Sb2SSeTe (space group C2/m), atomically thin sheet, 1 ML
functional: HSE06+D3(BJ)
calculated electronic band gap: 0.9 eV

SrMnSb2 (space group P4/nmm), (100)-oriented surface, t_film = 6.5 Å
functional: r²SCAN
remark: not the ground state
magnetic moment per atom: 0.7 μB per atom

CsAgTeS3 (space group P2_1/c), Mg on the Ag site (Mg_Ag), 1 out of 4
functional: LDA
remark: doubtful
M_tot per cell: 0.006 Bohr magnetons
maximum site-projected spin moment: 0.001 Bohr magnetons

In3GaTe4, atomically thin sheet
functional: PBEsol+D3(BJ)
remark: doubtful
VBM depth below vacuum: 5.2 eV

Be12Au (space group I4/mmm), Ag on the Au site (Ag_Au), 1 out of 4
functional: r2SCAN+D3(BJ)
DOS within ~0.4 eV of EF: 0.227 states/eV per atom

Co2PtNiAl2 (space group P4mm), (110)-oriented surface, t_film = 3.9 Å
functional: r²SCAN
⟨dNN⟩: 2.448 Å
film thickness t from the outermost nuclear positions: 2.409 Å
shortest interatomic distance: 2.357 Å

Li10CuAgO8 (space group C2/m)
functional: GGA-PBEsol
remark: doubtful
static k value: 9

Ta3In2Se6 (space group R32), (10-11)-oriented surface, t_film = 15.1 Å
functional: vdW-DF3-opt1
DOS within ~0.2 eV of EF: 0.323 states/eV per atom